Compound, Functional, Height of Ag above the clean surface's top atoms [Å], Displacement of Ag from the lattice site [Å], Distance from Ag to the nearest Ni [Å], Bader charge of Ag [e], Change in the slab's magnetic moment [μB], Largest displacement of a host atom [Å]
Ag_Ni in FM Ni(100) (site depth 1.7 Å), rev-vdW-DF2, -1.63, 0.06, 2.51, -0.14, -0.9, 0.15